First-principles data

HSE06 on r²SCAN geometries run on a-InGaZnO₄ at a low density of 4.75 g/cm³, In atom (neighbours O at 2.09, 2.11, 2.12 and 2.22 Å; nearest metal Ga at 3.08 Å; 1.76 Å from the defect) at an O vacancy (charge +1; the missing O was bonded to 1 In and 2 Ga; nearest metals In at 1.8 Å, Ga at 1.8 Å, Ga at 2.8 Å, Ga at 3.2 Å and Zn at 3.6 Å) (remark: not checked against measurements; a learned potential made the glass; this method's Ga and In couplings were 30 to 70% too small in two measured radicals; the isotropic part lacks core polarization; this form is never the stable one in HSE06) finished: ¹¹⁵In hyperfine tensor average (Axx + Ayy + Azz)/3 = 1482 MHz, A_min(¹¹⁵In) (hyperfine principal value of smallest magnitude) = 1428 MHz, principal value of A(¹¹⁵In) with the second-largest magnitude = 1433 MHz, largest-magnitude principal value of the ¹¹⁵In hyperfine tensor = 1586 MHz